At the PW91 level, a (001) slab of tetragonal intermetallic RhCu$_2$ in No. 139 (5.5 Å thick film) shows a density of electronic states g(E) within roughly 0.2 eV on either side of the Fermi level of 1.190 states/eV per atom. According to DFT (PBEsol), a (001) slab of alpha-WSi$_2$ (15.7 Å thick film) has a density of electronic states g(E) within roughly 0.2 eV on either side of the Fermi level of 0.370 states/eV per atom.